DFT results

Rb3LaI6 (R3, No. 146); r2SCAN with spin-orbit coupling; r²SCAN spin-splitting energy ΔE at the VBM 0.000 meV; αR (VBM, r2SCAN) 0.01 eV Å; conduction-band-edge spin splitting calculated with r²SCAN 2 meV; Rashba parameter at the conduction band minimum (r2SCAN) 0.01 eV Å; ΔE_valley (VBM, r2SCAN) 0.000 meV
YAcPdSe2S (Cmcm); r2SCAN with spin-orbit coupling; r²SCAN spin-splitting energy ΔE at the VBM 0.000 meV; αR (VBM, r2SCAN) 0.00 eV Å; conduction-band-edge spin splitting calculated with r²SCAN 0.000 meV; Rashba parameter at the conduction band minimum (r2SCAN) 0.00 eV Å; ΔE_valley (VBM, r2SCAN) 0.000 meV
BiBr (C2/m); r2SCAN with spin-orbit coupling; r²SCAN spin-splitting energy ΔE at the VBM 0.000 meV; αR (VBM, r2SCAN) 0.00 eV Å; conduction-band-edge spin splitting calculated with r²SCAN 0.000 meV; Rashba parameter at the conduction band minimum (r2SCAN) 0.00 eV Å; ΔE_valley (VBM, r2SCAN) 0.000 meV
Y3BiS6 (Pm, No. 6); r2SCAN with spin-orbit coupling; r²SCAN spin-splitting energy ΔE at the VBM 1 meV; αR (VBM, r2SCAN) 0.03 eV Å; conduction-band-edge spin splitting calculated with r²SCAN 31 meV; Rashba parameter at the conduction band minimum (r2SCAN) 0.39 eV Å; single-axis share of the spin texture at the conduction band minimum in r²SCAN 88 %